DFT results

[HSE06+rVV10 on r2SCAN+rVV10 geometries] single V atom on freestanding pristine monolayer 1T-HfS2 (remark: the same calculation in r2SCAN+rVV10 missed its lab check; may not be converged): binding energy (at its deepest site, against the free atom, positive if bound) = 2.97 eV
[r2SCAN+rVV10] amorphous TiO2 with 4.1 OH per nm², inhibitor layer of 3-hexyne (bound by hexyne + H* → C6H11*), 1.46 nm² cell, 0.7 molecules per nm² (remark: one patch of a glass that a learned potential made; sensitive to the site): fraction of the surface covered by the molecules' van der Waals spheres = 0.24, diameter of the widest opening = 8.5 Å, mean height of the molecules' top atoms above the surface = 2.2 Å
[harmonic transition-state theory on RPBE//rev-vdW-DF2] ligand-elimination step CuCl* + Si* → Cu* + SiCl* on Cu(111) (remark: the saddle is only one stage's, and another may be higher; DFT didn't follow the whole path): log10 of the backward rate constant in s⁻¹ (300 °C, per site at unit coverages) = 8.8
[r2SCAN + T-matrix and Boltzmann transport] α-gallium mononitride, Ir(Ga), charge state +2, free-carrier scattering neglected, defect concentration 1 × 10²⁰ cm⁻³, directionally averaged (remark: this method missed its lab check on dopants that give free carriers; the defect's scattering is probably a little low): lattice thermal conductivity at 300 K (free paths limited by boundaries to 20 nm) = 15.2 W/(m K), lattice thermal conductivity at 300 K (free paths limited by boundaries to 100 nm) = 29.8 W/(m K), lattice thermal conductivity at 300 K (free paths limited by boundaries to 1000 nm) = 48.3 W/(m K)
[DFT-HSE06] an O vacancy near the interface of SiO2 on Si3N4, 0.2 Å into the amorphous Si3N4 from interface 1, at a site bonded to 2 Si (remark: one site in one model; a metastable level; the glass itself may hold the carrier; the defect moves or rebonds away from this site; not converged with the cell's size; this method missed its lab check): vertical level above valence band of amorphous Si3N4 (charge +2 to +1) = 2.35 eV, relaxation energy after the vertical transition (charge +2 to +1) = 1.93 eV, vertical level above valence band of amorphous Si3N4 (charge +1 to +2) = -0.39 eV, relaxation energy after the vertical transition (charge +1 to +2) = 0.81 eV, mass-weighted displacement ΔQ between the charge states (+2/+1) = 2.8 amu^½ Å
[DD-RSH-CAM] wurtzite aluminium nitride (P63mc), Er(Al) (remark: 4f levels left out): transition level above valence band (+1/0) = 0.74 eV, transition level below conduction band (+1/0) = 5.66 eV
[ωB97M-V//ωB97X-D3(BJ)] gas-phase dissociation SiCpH → SiH + Cp (remark: not checked against measurements): bond dissociation energy at 0 K = 3.13 eV
[r2SCAN+rVV10//rev-vdW-DF2] reaction Rh(acac)(CO)2* → Rh(acac)(CO)* + CO* on Rh(111) precovered with 6.4 CH3 per nm², 1.57 nm² cell, acac: acetylacetonate (remark: the same calculation in rev-vdW-DF2 missed its lab check on clean surfaces' barriers; the slab's lower magnetic state isn't used): activation barrier from the adsorbed reactant = 0.21 eV, energy of the transition state relative to the gas-phase reactant = -2.70 eV, energy of the transition state less that on the clean surface, both relative to the gas = 1.02 eV